{"formula": "MnRh₂Se₄", "sg": "Fd3̄m", "xc": "HSE06", "electronic contribution to the dielectric constant": 11.7, "refractive index n": 3.42, "linear birefringence": 0.000, "below-bandgap Fresnel reflectance": 0.299, "α_e [Å³ per formula unit]": 27.1}
{"formula": "MgCdTe₂", "sg": "R3m", "xc": "r2SCAN and r2SCAN+rVV10", "electronic contribution to the dielectric constant": 6.08, "ionic part of the relative permittivity": 2.58, "refractive index n": 2.47, "linear birefringence": 0.022, "below-bandgap Fresnel reflectance": 0.179, "α_e [Å³ per formula unit]": 20.4}
{"formula": "BaYCuTe₂Se", "sg": "Cmcm", "xc": "HSE06", "electronic contribution to the dielectric constant": 7.39, "refractive index n": 2.72, "linear birefringence": 0.104, "below-bandgap Fresnel reflectance": 0.213, "α_e [Å³ per formula unit]": 28.0}
{"formula": "Cu2Al2TeS3", "sg": "C2", "xc": "HSE06", "electronic contribution to the dielectric constant": 6.16, "refractive index n": 2.48, "linear birefringence": 0.016, "below-bandgap Fresnel reflectance": 0.181, "α_e [Å³ per formula unit]": 24.6}
{"formula": "lithium hexafluoromanganate(IV) (Li₂MnF₆)", "sg": "P3̄m1", "xc": "HSE06", "electronic contribution to the dielectric constant": 2.45, "refractive index n": 1.56, "linear birefringence": 0.023, "below-bandgap Fresnel reflectance": 0.048, "α_e [Å³ per formula unit]": 7.03}
{"formula": "BaNdZn₃GaO₇", "sg": "P6₃mc", "xc": "HSE06", "electronic contribution to the dielectric constant": 3.55, "refractive index n": 1.88, "linear birefringence": 0.008, "below-bandgap Fresnel reflectance": 0.094, "α_e [Å³ per formula unit]": 20.6}
{"formula": "Sr₂ScSbO₆", "sg": "C2/m", "xc": "HSE06", "electronic contribution to the dielectric constant": 3.72, "refractive index n": 1.93, "linear birefringence": 0.012, "below-bandgap Fresnel reflectance": 0.100, "α_e [Å³ per formula unit]": 14.8}
{"formula": "Rb₃TlF₆", "sg": "I4/mmm", "xc": "r2SCAN", "remark": "has imaginary modes", "electronic contribution to the dielectric constant": 2.04, "refractive index n": 1.43, "linear birefringence": 0.015, "below-bandgap Fresnel reflectance": 0.031, "α_e [Å³ per formula unit]": 14.0, "frequency of the highest polar LO mode [cm^-1]": 456}
{"formula": "Ba₂ScAlS₅", "sg": "Cmc2₁", "xc": "r2SCAN and r2SCAN+rVV10", "electronic contribution to the dielectric constant": 5.09, "ionic part of the relative permittivity": 7.15, "refractive index n": 2.26, "linear birefringence": 0.099, "below-bandgap Fresnel reflectance": 0.149, "α_e [Å³ per formula unit]": 30.8}
{"formula": "barium yttrium niobate (Ba₂YNbO₆)", "sg": "Fm3̄m", "xc": "HSE06", "electronic contribution to the dielectric constant": 4.20, "refractive index n": 2.05, "linear birefringence": 0.000, "below-bandgap Fresnel reflectance": 0.118, "α_e [Å³ per formula unit]": 18.6}
{"formula": "barium disilicate (BaSi₂O₅)", "sg": "Pnma", "xc": "HSE06", "electronic contribution to the dielectric constant": 2.56, "refractive index n": 1.60, "linear birefringence": 0.026, "below-bandgap Fresnel reflectance": 0.053, "α_e [Å³ per formula unit]": 9.87, "measured": "refractive index = 1.617 (sanbornite (β, orthorhombic), at 589 nm, single value for biaxial crystal)"}
{"formula": "Ag3BiS3", "sg": "R3c", "xc": "HSE06", "electronic contribution to the dielectric constant": 7.73, "refractive index n": 2.78, "linear birefringence": 0.101, "below-bandgap Fresnel reflectance": 0.222, "α_e [Å³ per formula unit]": 26.4}
{"formula": "InPS4", "sg": "C2/m", "xc": "HSE06", "electronic contribution to the dielectric constant": 5.37, "refractive index n": 2.32, "linear birefringence": 0.382, "below-bandgap Fresnel reflectance": 0.158, "α_e [Å³ per formula unit]": 19.3, "measured": "InPS4 (I-4): refractive index = 2.3784 (at 577 nm, in the basal plane)"}
{"formula": "Bi₂ZnPtO₆", "sg": "P2₁/c", "xc": "HSE06", "electronic contribution to the dielectric constant": 6.46, "refractive index n": 2.54, "linear birefringence": 0.232, "below-bandgap Fresnel reflectance": 0.189, "α_e [Å³ per formula unit]": 19.5}
{"formula": "IrP2O7", "sg": "P-1", "xc": "r2SCAN and HSE06", "electronic contribution to the dielectric constant": 3.57, "ionic part of the relative permittivity": 3.25, "refractive index n": 1.89, "linear birefringence": 0.207, "below-bandgap Fresnel reflectance": 0.095, "α_e [Å³ per formula unit]": 13.9}
{"formula": "RbSr₂Nb₃O₁₀", "sg": "P4/mmm", "xc": "r2SCAN", "remark": "has imaginary modes", "electronic contribution to the dielectric constant": 4.19, "refractive index n": 2.05, "linear birefringence": 0.167, "below-bandgap Fresnel reflectance": 0.118, "α_e [Å³ per formula unit]": 29.0, "frequency of the highest polar LO mode [cm^-1]": 939}
{"formula": "LuCuS₂", "sg": "Pnma", "xc": "HSE06", "electronic contribution to the dielectric constant": 6.39, "refractive index n": 2.53, "linear birefringence": 0.126, "below-bandgap Fresnel reflectance": 0.188, "α_e [Å³ per formula unit]": 12.1}
{"formula": "SrCa2P2", "sg": "P-3m1", "xc": "HSE06", "electronic contribution to the dielectric constant": 5.91, "refractive index n": 2.43, "linear birefringence": 0.065, "below-bandgap Fresnel reflectance": 0.174, "α_e [Å³ per formula unit]": 21.0}
{"formula": "Sr₂CaWO₆", "sg": "Pmmn", "xc": "r2SCAN", "remark": "has imaginary modes", "electronic contribution to the dielectric constant": 3.94, "refractive index n": 1.99, "linear birefringence": 0.037, "below-bandgap Fresnel reflectance": 0.109, "α_e [Å³ per formula unit]": 16.8, "frequency of the highest polar LO mode [cm^-1]": 870}
{"formula": "Sr₂Mn₂O₄Se", "sg": "Pnma", "xc": "r2SCAN and HSE06", "electronic contribution to the dielectric constant": 4.39, "ionic part of the relative permittivity": 8.02, "refractive index n": 2.09, "linear birefringence": 0.211, "below-bandgap Fresnel reflectance": 0.125, "α_e [Å³ per formula unit]": 19.4}
{"formula": "Ba₃V₂O₃S₄", "sg": "P6₃", "xc": "r2SCAN and PBEsol+U", "electronic contribution to the dielectric constant": 5.45, "ionic part of the relative permittivity": 8.09, "refractive index n": 2.33, "linear birefringence": 0.406, "below-bandgap Fresnel reflectance": 0.160, "α_e [Å³ per formula unit]": 38.3}
{"formula": "Ba₃Fe₂O₆", "sg": "I4/mmm", "xc": "HSE06", "electronic contribution to the dielectric constant": 4.41, "refractive index n": 2.10, "linear birefringence": 0.137, "below-bandgap Fresnel reflectance": 0.126, "α_e [Å³ per formula unit]": 21.9}
{"formula": "Ruddlesden-Popper SrGd₂Al₂O₇", "xc": "HSE06", "electronic contribution to the dielectric constant": 3.82, "refractive index n": 1.95, "linear birefringence": 0.005, "below-bandgap Fresnel reflectance": 0.104, "α_e [Å³ per formula unit]": 15.7}
{"formula": "SrSnS3", "sg": "Pnma", "xc": "HSE06", "electronic contribution to the dielectric constant": 6.67, "refractive index n": 2.58, "linear birefringence": 0.221, "below-bandgap Fresnel reflectance": 0.195, "α_e [Å³ per formula unit]": 17.9}